| Compound | Case | Theory | Remark | Result |
|---|---|---|---|---|
| bare a-HfO$_2$ | etch step CF4(g) → CF3 (on 1 O) + F (on 1 Hf) (CF4 breaking its C-F bond), periodic surface cell, 1.19 nm² in area | r²SCAN+rVV10 | one patch of a glass that a learned potential made | Bader charge of the reacting O atom at the transition state -1.29 e; Bader charge of the reacting Hf atom at the transition state 2.74 e; Bader charge of the reacting C atom at the transition state 2.55 e; Bader charge of the reacting F atom at the transition state -0.67 e |
| amorphous SiO$_2$ with 4.1 OH/nm² | reaction O-H* + Ru(dmpd)2 → O-Ru(dmpd)* + Hdmpd (Ru(dmpd)2 = bis(2,4-dimethylpentadienyl)ruthenium) at a full inhibitor layer of bis(dimethylamino)dimethylsilane (bound by SiMe2(NMe2)2 + H* → SiC4H12N* + C2H7N; 2.1 per nm²), less one molecule per cell,, 1.45 nm² of surface per supercell | r²SCAN+rVV10 | one patch of a glass that a learned potential made; the reference layer relaxed to a lower form; the slab has a lower form | Bader charge of the reacting O atom at the transition state -1.43 e; Bader charge of the reacting H atom at the transition state 0.49 e; Bader charge of the reacting Ru atom at the transition state 0.88 e; Bader charge of the reacting C atom at the transition state -0.20 e |
| amorphous Al$_2$O$_3$ with 7.2 OH/nm² | reaction W(CO)6 → W(CO)5* + CO at a full inhibitor layer of (dimethylamino)trimethylsilane (bound by SiMe3(NMe2) + H* → SiC3H9* + C2H7N; 2.7 per nm²), 1.11 nm² of surface per supercell | r²SCAN+rVV10 | one patch of a glass that a learned potential made; the slab has a lower form | Bader charge of the reacting O atom at the transition state -1.64 e; Bader charge of the reacting W atom at the transition state 1.69 e; Bader charge of the reacting C atom at the transition state 1.05 e |
| amorphous Ta2O5 with 4.7 OH per nm² | reaction Ru(chd)(CO)3 → Ru(chd)(CO)2* + CO (Ru(chd)(CO)3 = tricarbonyl(1,3-cyclohexadiene)ruthenium), 1.27 nm² cell | r²SCAN+rVV10 | one patch of a glass that a learned potential made; the slab has a lower form | Bader charge of the reacting O atom at the transition state -1.22 e; Bader charge of the reacting Ru atom at the transition state 0.83 e; Bader charge of the reacting C atom at the transition state 1.09 e |